Simulation summary

Compound & Symmetry & Case & Theory & Result & experiment \\
\hline
ScGe$_{2}$BiTe$_{5}$ & P3m1 & - & r2SCAN+rVV10 & lattice constant a 4.231 Å; lattice constant c 17.23 Å; density 6.450 g/cm³; mean distance to the nearest neighbour 2.942 Å; shortest distance from Bi to its first shell of neighbours 3.012 Å; longest distance from Bi to its first shell of neighbours 3.323 Å & - \\
Pt$_{7}$Sb & Fm$\bar{3}$m & - & r2SCAN meta-GGA & lattice constant a 7.990 Å; density 19.37 g/cm³; mean distance to the nearest neighbour 2.825 Å & - \\
C2ZnN2S2 & C2/m & at 0.5 GPa & HSE06+D3 & lattice constant a 11.93 Å; lattice constant b 3.511 Å; lattice constant c 5.622 Å; density 2.562 g/cm³; mean distance to the nearest neighbour 1.489 Å; mean distance from the S site to its first shell of neighbours 1.661 Å & - \\
NbTi2SSe5 & P3m1 & +1% biaxial strain in the (0001) plane & r2SCAN+rVV10 & lattice constant a 3.540 Å; lattice constant c 18.15 Å; density 5.188 g/cm³; mean distance to the nearest neighbour 2.546 Å; shortest distance from Se to its first shell of neighbours 2.548 Å; longest distance from Se to its first shell of neighbours 2.611 Å & - \\
AgSnBi$_{2}$Te$_{4}$ & P2/m & at p = 4 GPa & r2SCAN meta-GGA & lattice constant a 7.494 Å; lattice constant b 4.351 Å; lattice constant c 7.564 Å; density 8.234 g/cm³; mean distance to the nearest neighbour 3.027 Å; shortest distance from Bi to its first shell of neighbours 3.100 Å & - \\
Hf2NbS5Te & Cm & -1% uniaxial strain along [100] & r2SCAN+D3(BJ) & lattice constant a 18.46 Å; lattice constant b 3.576 Å; lattice constant c 6.154 Å; density 6.030 g/cm³; mean distance to the nearest neighbour 2.531 Å; shortest distance from S to its first shell of neighbours 2.482 Å & - \\
PbSnZn2Se4 & R3m & - & r2SCAN meta-GGA & lattice constant a 4.007 Å; lattice constant c 40.14 Å; density 6.896 g/cm³; mean distance to the nearest neighbour 2.812 Å & - \\
Cu$_{2}$ZnGeTe$_{3}$Se & Cm & Cm chemical order, 50% hetero-pairs & r2SCAN meta-GGA & lattice constant a 8.362 Å; lattice constant b 8.395 Å; lattice constant c 7.199 Å; density 5.850 g/cm³; mean distance to the nearest neighbour 2.480 Å & - \\
Cu$_{2}$HgSiSeTe$_{3}$ & Cm & - & r2SCAN meta-GGA & lattice constant a 8.560 Å; lattice constant b 8.586 Å; lattice constant c 7.163 Å; density 6.376 g/cm³; mean distance to the nearest neighbour 2.494 Å; β of the conventional cell 126.0 ° & - \\
Se & R-3m & at 4 GPa & r2SCAN+D3(BJ) & lattice constant a 3.305 Å; lattice constant c 14.80 Å; density 5.621 g/cm³; mean distance to the nearest neighbour 2.149 Å; shortest distance from Se to its first shell of neighbours 2.149 Å; longest distance from Se to its first shell of neighbours 2.149 Å & Se (phase not stated) at ambient pressure: density 4.81 g/cm³ (printed as specific gravity) \\
Ti$_{2}$MnF$_{9}$ & P$\bar{3}$m1 & - & GGA-PBEsol & lattice constant a 5.539 Å; lattice constant c 6.867 Å; density 2.927 g/cm³; mean distance to the nearest neighbour 1.910 Å & - \\
Pd$_{7}$Sn$_{3}$ & C2/m & +2% equibiaxial strain in (001) & r2SCAN meta-GGA & lattice constant a 14.71 Å; lattice constant b 4.225 Å; lattice constant c 5.633 Å; density 10.89 g/cm³; mean distance to the nearest neighbour 2.710 Å; shortest distance from Sn to its first shell of neighbours 2.680 Å & - \\
Al$_{5}$B$_{2}$P$_{2}$As$_{5}$ & R3m & - & r2SCAN meta-GGA & lattice constant a 3.799 Å; lattice constant c 65.88 Å; density 3.587 g/cm³; mean distance to the nearest neighbour 2.279 Å; shortest distance from P to its first shell of neighbours 2.272 Å; longest distance from P to its first shell of neighbours 2.368 Å & - \\
ScInSi2O7 & Imma & - & r2SCAN meta-GGA & lattice constant a 6.584 Å; lattice constant b 6.690 Å; lattice constant c 9.358 Å; density 5.284 g/cm³; mean distance to the nearest neighbour 1.852 Å; shortest distance from Si to its first shell of neighbours 1.780 Å & - \\
CoPt$_{7}$Ge$_{4}$ & Pm & - & GGA-PBEsol & lattice constant a 5.657 Å; lattice constant b 3.999 Å; lattice constant c 7.794 Å; density 16.15 g/cm³; mean distance to the nearest neighbour 2.476 Å; β of the conventional cell 90.66 ° & - \\
YScSe & P4/nmm & -0.8% equibiaxial strain in (001) & r2SCAN meta-GGA & lattice constant a 4.010 Å; lattice constant c 8.085 Å; density 5.437 g/cm³; mean distance to the nearest neighbour 2.894 Å; shortest distance from Sc to its first shell of neighbours 2.835 Å; longest distance from Sc to its first shell of neighbours 2.882 Å & - \\